## O3 Pb2 (space group P2₁/c, No. 14)
G₀W₀@r2SCAN results
calculated band gap by G0W0: 2.24 eV

## Ag1 Ga1 Te3 Zn1 (space group I4̄2d, No. 122)
G₀W₀@r2SCAN results
calculated band gap by G0W0: 1.51 eV